DFT results

Ga$_{2}$AlNP$_{2}$ [Imm2], ε$_{biax}$ = -2% in the (001) plane
functional: PBEsol on HSE06 bands with spin–orbit coupling
spherically averaged electron mobility μ$_{n}$ (300 K): 1411 cm2/V·s
mean mobility of electrons parallel to the strained plane at room temperature: 1234 cm2/V·s
electron drift mobility at room temperature, perpendicular to the strain plane: 1767 cm2/V·s
μ$_{h}$ (300 K, directional average): 170.2 cm2/V·s
hole mobility perpendicular to the strained plane at room temperature: 75.07 cm2/V·s

AlBN$_{2}$ [Cm], at a pressure of 4.5 GPa
functional: PBEsol on HSE06 bands with spin–orbit coupling
spherically averaged electron mobility μ$_{n}$ (300 K): 141.8 cm2/V·s

TiSi2C3 [I-4m2], +0.75% uniaxial strain along [001]
functional: PBEsol on HSE06 bands with spin–orbit coupling
spherically averaged electron mobility μ$_{n}$ (300 K): 66.65 cm2/V·s
μ$_{n}$ (∥ stress, 300 K): 10.52 cm2/V·s
μ$_{n}$ (⊥ stress, avg., 300 K): 94.72 cm2/V·s

InO [I4/mmm], +2% biaxial strain in the (001) plane
functional: PBEsol on HSE06 bands with spin–orbit coupling
spherically averaged electron mobility μ$_{n}$ (300 K): 737.1 cm2/V·s
mean mobility of electrons parallel to the strained plane at room temperature: 498.0 cm2/V·s
electron drift mobility at room temperature, perpendicular to the strain plane: 1215 cm2/V·s
μ$_{h}$ (300 K, directional average): 101.4 cm2/V·s
in-plane averaged hole mobility μ$_{h}$ (strained plane, T = 300 K): 11.70 cm2/V·s
hole mobility perpendicular to the strained plane at room temperature: 280.8 cm2/V·s